| compound | space group | case | method | result |
|---|---|---|---|---|
| MoIr3 | P63/mmc | - | r²SCAN+rVV10 | density of electronic states g(E) within roughly 0.4 eV on either side of the Fermi level 0.607 states/eV per atom |
| Y2ScZn | P4mm | neutral Zn interstitial, 32-atom cell | N12 | density of electronic states g(E) within roughly 0.4 eV on either side of the Fermi level 1.258 states/eV per atom |
| V5Ti | C2/m, no. 12 | scandium atom occupying a titanium lattice site, 1 of 4 replaced | r²SCAN+D3(BJ)-ATM | density of electronic states g(E) within roughly 0.4 eV on either side of the Fermi level 1.464 states/eV per atom |
| FeIr2Zn | P4/mmm | Mn substituting for Ir, 1 in 16 | DFT (PBEsol) | density of electronic states g(E) within roughly 0.4 eV on either side of the Fermi level 0.905 states/eV per atom; spin polarization ratio near the Fermi energy -0.44 %; maximum site-projected spin moment 3.028 Bohr magnetons |